First-principles data

Calculations on SnGeSi$_{2}$O$_{8}$ (#1) with GW (G0W0 from PBE) yield a theoretical E$_{gap}$ of 5.85 eV.
With WC, we obtain for a (11$\bar{2}$0)-oriented surface of ScH$_{2}$Cl (#191) (7.1 Å thin film) a theoretical E$_{gap}$ of 1.03 eV.